First-principles data

When monoclinic cobalt diantimonide in P21/c, no. 14 is calculated with r2SCAN meta-GGA, the volume-normalized absorption cross section of a small nanosphere in water (400–700 nm) is 6.3 μm²/μm³ and the volume-normalized absorption cross section of a small nanosphere in water (700–1350 nm) is 2.2 μm²/μm³.
When Au3Sb2 in C2/c, no. 15 is calculated with r2SCAN meta-GGA, the volume-normalized absorption cross section of a small nanosphere in water (400–700 nm) is 16 μm²/μm³ and the volume-normalized absorption cross section of a small nanosphere in water (700–1350 nm) is 5.1 μm²/μm³.
We ran r2SCAN meta-GGA on AlZrFe2 in Fm-3m, no. 225 and found that its volume-normalized absorption cross section of a small nanosphere in water (400–700 nm) is 13 μm²/μm³ and its volume-normalized absorption cross section of a small nanosphere in water (700–1350 nm) is 5.1 μm²/μm³.
We ran r2SCAN meta-GGA on Zr3AuC2 in P63/mmc and found that its volume-normalized absorption cross section of a small nanosphere in water (400–700 nm) is 15 μm²/μm³ and its volume-normalized absorption cross section of a small nanosphere in water (700–1350 nm) is 6.0 μm²/μm³.
We ran r2SCAN meta-GGA on In2AuCa3 in P4/mmm, no. 123 and found that its volume-normalized absorption cross section of a small nanosphere in water (400–700 nm) is 32 μm²/μm³ and its volume-normalized absorption cross section of a small nanosphere in water (700–1350 nm) is 4.9 μm²/μm³.
We ran r2SCAN meta-GGA on HfNbCu2Si4 in P4mm and found that its volume-normalized absorption cross section of a small nanosphere in water (400–700 nm) is 11 μm²/μm³ and its volume-normalized absorption cross section of a small nanosphere in water (700–1350 nm) is 3.4 μm²/μm³.
When PtAgSe4 in Imma, no. 74 is calculated with r²SCAN+rVV10, the volume-normalized absorption cross section of a small nanosphere in water (400–700 nm) is 13 μm²/μm³ and the volume-normalized absorption cross section of a small nanosphere in water (700–1350 nm) is 3.2 μm²/μm³.
When Zn3Ca2Ba in P4/mmm, no. 123 is calculated with r2SCAN meta-GGA, the volume-normalized absorption cross section of a small nanosphere in water (400–700 nm) is 33 μm²/μm³ and the volume-normalized absorption cross section of a small nanosphere in water (700–1350 nm) is 6.4 μm²/μm³.
When L21 SnTiNi2 is calculated with r2SCAN meta-GGA, the volume-normalized absorption cross section of a small nanosphere in water (400–700 nm) is 7.9 μm²/μm³ and the volume-normalized absorption cross section of a small nanosphere in water (700–1350 nm) is 6.5 μm²/μm³.
We ran r2SCAN meta-GGA on RhNiLaSbP in P4/nmm, no. 129 and found that its volume-normalized absorption cross section of a small nanosphere in water (400–700 nm) is 17 μm²/μm³ and its volume-normalized absorption cross section of a small nanosphere in water (700–1350 nm) is 8.6 μm²/μm³.
When SnRh2LaP in P4/nmm, no. 129 is calculated with r2SCAN meta-GGA, the volume-normalized absorption cross section of a small nanosphere in water (400–700 nm) is 17 μm²/μm³ and the volume-normalized absorption cross section of a small nanosphere in water (700–1350 nm) is 6.8 μm²/μm³.
When YCaSr2Te4 in P2/m, no. 10 is calculated with r²SCAN+rVV10, the volume-normalized absorption cross section of a small nanosphere in water (400–700 nm) is 2.1 μm²/μm³ and the volume-normalized absorption cross section of a small nanosphere in water (700–1350 nm) is 13 μm²/μm³.
We ran r2SCAN meta-GGA on AlZnPdIr in P4mm, no. 99 and found that its volume-normalized absorption cross section of a small nanosphere in water (400–700 nm) is 20 μm²/μm³ and its volume-normalized absorption cross section of a small nanosphere in water (700–1350 nm) is 6.8 μm²/μm³.
When ErOsB4 in Pbam is calculated with r2SCAN meta-GGA, the volume-normalized absorption cross section of a small nanosphere in water (400–700 nm) is 11 μm²/μm³ and the volume-normalized absorption cross section of a small nanosphere in water (700–1350 nm) is 6.8 μm²/μm³.
When AlCe3 in Pm-3m, no. 221 is calculated with r2SCAN meta-GGA, the volume-normalized absorption cross section of a small nanosphere in water (400–700 nm) is 14 μm²/μm³ and the volume-normalized absorption cross section of a small nanosphere in water (700–1350 nm) is 3.1 μm²/μm³.
When IrNi2Ta in P4/mmm, no. 123 is calculated with r2SCAN meta-GGA, the volume-normalized absorption cross section of a small nanosphere in water (400–700 nm) is 7.3 μm²/μm³ and the volume-normalized absorption cross section of a small nanosphere in water (700–1350 nm) is 2.1 μm²/μm³.